Computed values

Within harmonic transition-state theory on r2SCAN+rVV10//rev-vdW-DF2, the reaction TiCpCl3* → TiCl3* + (Cp)* on Al-terminated γ-TiAl(110) precovered with 19.0 Ti per nm² (1.37 nm² cell) (remark: the same calculation in rev-vdW-DF2 missed its lab check on clean surfaces' barriers; the barrier may be far too high, as the path may not begin at the reactant's lowest pose; the surface itself rearranges; the layer rearranges into a lower form than its reference; the path may rise further; only an estimate, as no saddle converged; the slab's lower magnetic state isn't used; may be too fast, as any rise to the separated fragments isn't counted) is found to have a log10 of the reaction probability per collision from the gas (300 °C) of 0.0.